[HSE06-D3(BJ)//r²SCAN+rVV10] a-SiO2 (1.4 free OH nm⁻²), etch step (*O)SiF3 + HF(g) → *OH + SiF4(g) (HF breaking the last Si-O back bond, with a neighbouring group of the surface as the proton's relay; once the site has reacted with 2 HF), Si site with initial Si-F bond lengths of 1.56, 1.57 and 1.58 Å and Si-O of 1.59 Å, cleavage of the 1.59 Å bond, 1.45 nm² surface cell (remark: r2SCAN+rVV10 missed its lab check on barriers; a higher saddle may lie on the way; one patch of a glass that a learned potential made; one site of one small amorphous model; the saddle covers only a later part of the step; the surface is metastable, as it has a lower form): intrinsic activation barrier (referenced to the adsorbed reactants) = 1.86 eV, relative TS energy (separated reactants = 0) = 1.44 eV